When Sr₂NbO₄ [I4/mmm, tetragonal] is calculated with r2SCAN, the density of states at the Fermi energy is 0.24 per eV per atom.

When MgZr3Ir4 [R-3m] is calculated with r2SCAN, the density of states at the Fermi energy is 0.76 per eV per atom.

When La₃PdSi₃ [C2/m, monoclinic] is calculated with r2SCAN, the density of states at the Fermi energy is 0.31 per eV per atom.

When Mg₆Ag₃Ga [P2₁/m, monoclinic] is calculated with r2SCAN, the density of states at the Fermi energy is 0.27 per eV per atom.

When PdPt₈Al₂ [C2/m, monoclinic] is calculated with r2SCAN, the density of states at the Fermi energy is 0.66 per eV per atom.

We ran r2SCAN+rVV10 on LaY2Se3 [P-3m1] and found that its density of states at the Fermi energy is 0.53 per eV per atom.

When SrPtSb [I4₁md, tetragonal] is calculated with r2SCAN+rVV10, the density of states at the Fermi energy is 0.35 per eV per atom.

When La₂Ag₇Al₃ [P2/m, monoclinic] is calculated with r2SCAN, the density of states at the Fermi energy is 0.43 per eV per atom.

We ran r2SCAN on Ta4Rh5Ga [Pmmm] and found that its density of states at the Fermi energy is 0.68 per eV per atom.

We ran r2SCAN+U on CuPtO₂ [Pmmm, orthorhombic] and found that its density of states at the Fermi energy is 0.33 per eV per atom.

When NaLi₃Pa₂S₆ [C2/m, monoclinic] is calculated with r2SCAN, the density of states at the Fermi energy is 0.18 per eV per atom.

We ran r2SCAN on Ni₆Si₂B [P-62m, hexagonal] and found that its density of states at the Fermi energy is 0.41 per eV per atom.

When Ba₂RhPtZn₆ [Fm-3m, cubic] is calculated with r2SCAN, the density of states at the Fermi energy is 0.22 per eV per atom.

When SrAgZn₂In [Imm2, orthorhombic] is calculated with r2SCAN, the density of states at the Fermi energy is 0.49 per eV per atom.

We ran r2SCAN on Ba₂Cu₂AsP [P-6m2, hexagonal] and found that its density of states at the Fermi energy is 0.10 per eV per atom.

When YMg₈Zn₄ [I4/mmm, tetragonal] is calculated with r2SCAN, the density of states at the Fermi energy is 0.31 per eV per atom.

When SrZnSb₂ [Pnma, orthorhombic] is calculated with r2SCAN+rVV10, the density of states at the Fermi energy is 0.047 per eV per atom.

When La₅YCu₆ [Immm, orthorhombic] is calculated with r2SCAN, the density of states at the Fermi energy is 0.70 per eV per atom.

We ran r2SCAN on La₂PtCu₃As₄ [P-4m2, tetragonal] and found that its density of states at the Fermi energy is 0.29 per eV per atom.

When Hf₃Ir₂In₃ [P-62m, hexagonal] is calculated with r2SCAN, the density of states at the Fermi energy is 0.30 per eV per atom.

When Sr3Ca6Mg [P21/m] is calculated with r2SCAN, the density of states at the Fermi energy is 1.21 per eV per atom.

When Nb₆VW [Amm2, orthorhombic] is calculated with r2SCAN, the density of states at the Fermi energy is 0.97 per eV per atom.

We ran r2SCAN on La2YMg3 [P4/mmm] and found that its density of states at the Fermi energy is 1.09 per eV per atom.

We ran r2SCAN on CrP (chromium phosphide) [P-6m2, hexagonal] and found that its density of states at the Fermi energy is 0.47 per eV per atom.